## monoclinic AlNbO4 [C2/m]
DFT (r2SCAN) results
largest principal value of the lattice thermal conductivity tensor at 300 K calculated with the r²SCAN functional: 21.16 W/mK

## yttrium orthoaluminate perovskite
DFT (r2SCAN) results
largest principal value of the lattice thermal conductivity tensor at 300 K calculated with the r²SCAN functional: 12.29 W/mK

## orthorhombic La2TiO5
DFT (r2SCAN) results
largest principal value of the lattice thermal conductivity tensor at 300 K calculated with the r²SCAN functional: 4.35 W/mK

## hexagonal YGaO3 [P63cm, #185]
DFT (r2SCAN) results
largest principal value of the lattice thermal conductivity tensor at 300 K calculated with the r²SCAN functional: 14.89 W/mK

## TiGe2O6 [C2/c, #15]
DFT (r2SCAN) results
largest principal value of the lattice thermal conductivity tensor at 300 K calculated with the r²SCAN functional: 4.86 W/mK

## magnesium aluminum oxide spinel, temperature: 300
DFT (r2SCAN) results
largest principal value of the lattice thermal conductivity tensor at 300 K calculated with the r²SCAN functional: 35.79 W/mK
direction-averaged phonon thermal conductivity of the isotopically pure crystal at 300 K from the Boltzmann transport equation with r2SCAN: 36.24 W/mK
τ_4ph⁻¹/τ_tot⁻¹ for heat-carrying modes (r2SCAN-BTE, T = 300 K): 2.7 %
r2SCAN BTE mean free path Λ_50 at 50% thermal conductivity accumulation at 300 K: 87.1 nm
aa component of the lattice thermal conductivity tensor at 300 K (BTE with r2SCAN force constants): 35.79 W/mK
phonon thermal conductivity along b at 300 K from r²SCAN Boltzmann transport calculations: 35.79 W/mK
experimental value: thermal conductivity 15.1 W/(m K) (spinel, ceramic)

## BiAl(BO3)2 [R-3, #148], temperature: 300
DFT (r2SCAN) results
largest principal value of the lattice thermal conductivity tensor at 300 K calculated with the r²SCAN functional: 8.84 W/mK
direction-averaged phonon thermal conductivity of the isotopically pure crystal at 300 K from the Boltzmann transport equation with r2SCAN: 8.12 W/mK
τ_4ph⁻¹/τ_tot⁻¹ for heat-carrying modes (r2SCAN-BTE, T = 300 K): 7.0 %
r2SCAN BTE mean free path Λ_50 at 50% thermal conductivity accumulation at 300 K: 33.9 nm
aa component of the lattice thermal conductivity tensor at 300 K (BTE with r2SCAN force constants): 8.84 W/mK
phonon thermal conductivity along b at 300 K from r²SCAN Boltzmann transport calculations: 8.84 W/mK

## ZrAuIn [F-43m, #216]
DFT (r2SCAN) results
largest principal value of the lattice thermal conductivity tensor at 300 K calculated with the r²SCAN functional: 12.75 W/mK

## AuScO2 [P63/mmc]
DFT (r2SCAN) results
largest principal value of the lattice thermal conductivity tensor at 300 K calculated with the r²SCAN functional: 24.95 W/mK

## zircon-type yttrium orthovanadate
DFT (r2SCAN) results
largest principal value of the lattice thermal conductivity tensor at 300 K calculated with the r²SCAN functional: 11.30 W/mK

## orthorhombic lanthanum scandate [Pnma, #62]
DFT (r2SCAN) results
largest principal value of the lattice thermal conductivity tensor at 300 K calculated with the r²SCAN functional: 5.53 W/mK

## Sr3Al2O6 (tristrontium aluminate) [I4/mmm, #139]
DFT (r2SCAN) results
largest principal value of the lattice thermal conductivity tensor at 300 K calculated with the r²SCAN functional: 10.23 W/mK

## Ca2SnO4 (calcium orthostannate) [Pbam, #55]
DFT (r2SCAN) results
largest principal value of the lattice thermal conductivity tensor at 300 K calculated with the r²SCAN functional: 16.92 W/mK

## YTa3O9 [P21/m]
DFT (r2SCAN) results
largest principal value of the lattice thermal conductivity tensor at 300 K calculated with the r²SCAN functional: 8.20 W/mK

## CaSc2O4 (calcium scandate) [Pnma, #62]
DFT (r2SCAN) results
largest principal value of the lattice thermal conductivity tensor at 300 K calculated with the r²SCAN functional: 11.41 W/mK

## polar orthorhombic zirconium dioxide
DFT (r2SCAN) results
largest principal value of the lattice thermal conductivity tensor at 300 K calculated with the r²SCAN functional: 9.73 W/mK

## ZnGa2GeN4 [I-42m]
DFT (r2SCAN) results
largest principal value of the lattice thermal conductivity tensor at 300 K calculated with the r²SCAN functional: 88.61 W/mK

## ZrSnO4 [P2/c, #13], temperature: 300
DFT (r2SCAN) results
largest principal value of the lattice thermal conductivity tensor at 300 K calculated with the r²SCAN functional: 14.03 W/mK
direction-averaged phonon thermal conductivity of the isotopically pure crystal at 300 K from the Boltzmann transport equation with r2SCAN: 12.66 W/mK
τ_4ph⁻¹/τ_tot⁻¹ for heat-carrying modes (r2SCAN-BTE, T = 300 K): 2.8 %
r2SCAN BTE mean free path Λ_50 at 50% thermal conductivity accumulation at 300 K: 48.0 nm
aa component of the lattice thermal conductivity tensor at 300 K (BTE with r2SCAN force constants): 13.82 W/mK
phonon thermal conductivity along b at 300 K from r²SCAN Boltzmann transport calculations: 10.37 W/mK

## Sc3AlO6 [R-3]
DFT (r2SCAN) results
largest principal value of the lattice thermal conductivity tensor at 300 K calculated with the r²SCAN functional: 18.21 W/mK

## delafossite AgScO2 [R-3m]
DFT (r2SCAN) results
largest principal value of the lattice thermal conductivity tensor at 300 K calculated with the r²SCAN functional: 29.29 W/mK

## Sr2La2O5 [Cmce]
DFT (r2SCAN) results
largest principal value of the lattice thermal conductivity tensor at 300 K calculated with the r²SCAN functional: 2.30 W/mK

## LaInO [P4/nmm, #129], temperature: 300
DFT (r2SCAN) results
remark: without scattering by electrons; metallic, and in good metals electrons carry most of the heat; the lattice part leaves out scattering by electrons, so may be too high
largest principal value of the lattice thermal conductivity tensor at 300 K calculated with the r²SCAN functional: 2.82 W/mK
direction-averaged phonon thermal conductivity of the isotopically pure crystal at 300 K from the Boltzmann transport equation with r2SCAN: 2.18 W/mK
aa component of the lattice thermal conductivity tensor at 300 K (BTE with r2SCAN force constants): 2.82 W/mK
phonon thermal conductivity along b at 300 K from r²SCAN Boltzmann transport calculations: 2.82 W/mK
lattice thermal conductivity κ_L in the c direction at 300 K from the phonon BTE with the r2SCAN functional: 0.88 W/mK

## ZrSn2O6 [P-31m, #162]
DFT (r2SCAN) results
largest principal value of the lattice thermal conductivity tensor at 300 K calculated with the r²SCAN functional: 17.68 W/mK

## Ca3Al3N5 [P-1, #2]
DFT (r2SCAN) results
largest principal value of the lattice thermal conductivity tensor at 300 K calculated with the r²SCAN functional: 6.49 W/mK

## walstromite (BaCa2Si3O9)
DFT (r2SCAN) results
largest principal value of the lattice thermal conductivity tensor at 300 K calculated with the r²SCAN functional: 2.78 W/mK

## orthorhombic perovskite lanthanum gallate
DFT (r2SCAN) results
largest principal value of the lattice thermal conductivity tensor at 300 K calculated with the r²SCAN functional: 5.34 W/mK

## pabstite (BaSnSi3O9)
DFT (r2SCAN) results
largest principal value of the lattice thermal conductivity tensor at 300 K calculated with the r²SCAN functional: 4.48 W/mK

## orthorhombic perovskite SZO [Pnma, #62]
DFT (r2SCAN) results
largest principal value of the lattice thermal conductivity tensor at 300 K calculated with the r²SCAN functional: 3.90 W/mK

## BaHfSi3O9 [P-6c2, #188]
DFT (r2SCAN) results
largest principal value of the lattice thermal conductivity tensor at 300 K calculated with the r²SCAN functional: 3.71 W/mK

## BaSiN2 [Cmce, #64]
DFT (r2SCAN) results
largest principal value of the lattice thermal conductivity tensor at 300 K calculated with the r²SCAN functional: 9.96 W/mK

## Ba3Al3N5 [P-1]
DFT (r2SCAN) results
largest principal value of the lattice thermal conductivity tensor at 300 K calculated with the r²SCAN functional: 4.86 W/mK

## SrAl2O(BO3)2 [R-3c, #167]
DFT (r2SCAN) results
largest principal value of the lattice thermal conductivity tensor at 300 K calculated with the r²SCAN functional: 2.37 W/mK